AbC BaC-stacked antiparallel heterobilayer of MgCl2 on SnS2, sites lettered from the bottom, anions in capitals, strained to a common lattice; HSE06-D3(BJ) on r2SCAN+rVV10 geometries (remark: not checked against measurements; sensitive to the layer spacing, which this method didn't relax); relative stacking energy (AbC AcB set to zero) 0.65 meV per unit cell
gaseous Y(OH)(OEt)2⁻, doublet, anion of: diethoxo(hydroxo)yttrium; ωB97X-D3(BJ); yttrium–oxygen distance (centre to ligand) 2.068 Å; smallest O–Y–O bond angle 109 deg; ∠(O–Y–O)_max 111 deg
the gas-phase ligand exchange NiHCl + AlH3 → NiH2 + AlH2Cl; PW6B95-D3(BJ)//ωB97X-D3(BJ) (remark: not checked against measurements; a ground state's spin is unsure); enthalpy change of the reaction at 298 K -12.6 kJ mol⁻¹
Si3N4(0001) (β phase, NH2: 6.0 nm⁻², NH: 6.0 nm⁻²), N atom (in C4H12N2Si; bonded to 2 C and Si; N-C 1.38 to 1.45 Å, N-Si 1.75 Å) of the adsorbed product of the step N-SiH(NMe2)2* + H → N-SiH(NMe2)(NMeCH2)* + H2 (earlier: SiH(NMe2)3 binds at N-H and loses NMe2 as HNMe2), coverage 0.67 per nm²; r2SCAN+rVV10 (remark: the product may have lower forms); height h above the top non-H atom of the adsorbate-free slab 2.4 Å